Computed values

Within TASK on r2SCAN geometries, SiGe (F-43m) with C replacing 1.56% of the Si atoms (3.7×10²⁰ cm⁻³) (ordered alloy supercell, periodic charge-neutral doping, pristine r2SCAN lattice constants, SOC not included) (remark: not checked against measurements) is found to have a number of free charge carriers in the host bands per impurity atom of 0.00.
An O atom (neighbours Ga at 1.88 Å (which has 4 O), Ga at 1.89 Å (5 O), Ga at 1.93 Å (5 O)) in a-InGaZnO4 (low density, 5.53 g/cc) (quenched sample no. 7, free of defects) was studied in HSE06 ΔSCF on r2SCAN geometries (remark: not checked against measurements; a learned potential made the glass), where its ΔEB(O 1s) with respect to the pristine-film O average equals 0.43 eV.